Simulation summary

We ran hybrid DFT (HSE06) on Au substituting for Zn in BaIrNiZn (R3m) (1 in 8) and found that its density of states N(E) averaged over approximately E$_{F}$ ± 0.4 eV is 0.385 states/eV per atom. We ran DFT-PBEsol on neutral Mo$_{i}$ in BaMoO$_{3}$ (P6$_{3}$/mmc) (40-atom host supercell, chemical potentials taken from the elemental phases) and found that its formation energy is 5.5 eV. We ran DFT-PBEsol on Zr2HfSiO8 (I-4) and found that its bulk modulus B$_{0}$ is 229 GPa. We ran DFT-PBEsol on V$_{2}$Mo$_{3}$Cr$_{4}$ (P-3m1) and found that its calculated band gap E$_{g}$ is 0.0 eV. We ran hybrid DFT (HSE06) on the (010) facet of Pb$_{4}$SnS$_{2}$Se$_{3}$ (Cm) (4.2 Å thick film) and found that its calculated band gap E$_{g}$ is 2.0 eV. When a neutral Rb vacancy in RbMg4Bi3 (P4/mmm) (32-atom cell, from the pure elements) is calculated with DFT-PBEsol, the formation energy is 2.2 eV. When neutral V$_{Ti}$ in TiCu$_{2}$Al (P2/m) (36-atom host supercell, chemical potentials taken from the elemental phases) is calculated with DFT-PBEsol, the formation energy is 1.1 eV. We ran DFT (r2SCAN) on Zr$_{Hf}$ in Hf$_{4}$Ir$_{3}$Cu (I4/mmm) (5% Zr doping) and found that its lattice parameter along the a axis is 4.645 Å, its c is 12.95 Å, its average bond length at the dopant site (14 nearest neighbors) is 3.040 Å and its relative variation of the volume per atom is 0.227 %.